First-principles data

Calculations on a Si–O defect pair (Si_Ga–O_As) in ZB AsGa (charge -1, spin 1/2, about Cs symmetry, nucleus: As with 4 Ga at 2.43 to 2.55 Å, 2.55 Å from the atom with the most spin, mean of 2 alike) with HSE (remark: this charge is never the stable one; the isotropic part lacks core polarization; in a test radical the isotropic part was over 25% off the all-electron value) yield a ⁷⁵As isotropic hfcc of 79.1 MHz and a ⁷⁵As anisotropic hyperfine constant b (A∥ = a + 2b) of 7.43 MHz.